Calculated properties

## calcium titanium oxide Ca2Ti3O8 [No. 166], (20-25) surface plane
DFT-r2SCAN results
γ_surf: 1.0 J/m²

## Y-Tc-Ru compound YTcRu [No. 74], (211) surface plane
DFT-r2SCAN results
γ_surf: 2.0 J/m²

## molybdenum technetium germanide Mo2TcGe [No. 131], (100) surface plane
DFT-PBEsol results
γ_surf: 2.4 J/m²

## ferroelectric NaNO2, (110) surface plane
r2SCAN+rVV10 results
γ_surf: 0.2 J/m²

## CuGe2 [Fm-3m], (111) surface
DFT-r2SCAN results
γ_surf: 0.6 J/m²

## Ag-Ga compound AgGa3 [No. 221], (110) surface plane
r2SCAN+rVV10 results
γ_surf: 0.6 J/m²

## lanthanum chromium oxide LaCrO3 [No. 62], (111) surface plane
DFT-r2SCAN results
remark: may be polar
γ_surf: 1.8 J/m²

## CdZnAs4 [P21/c], (210) surface
r2SCAN+rVV10 results
γ_surf: 0.6 J/m²

## mercury beryllium telluride HgBe3Te4 [No. 121], (110) surface plane
DFT-r2SCAN results
γ_surf: 0.3 J/m²

## Sn3GeO8 [No. 71], (010) surface plane
DFT-r2SCAN results
γ_surf: 1.2 J/m²

## tin nitride SnN2 [No. 205], (201) surface plane
DFT-r2SCAN results
γ_surf: 1.9 J/m²

## MgSnAsP [No. 24], (010) surface plane
r2SCAN+rVV10 results
γ_surf: 0.9 J/m²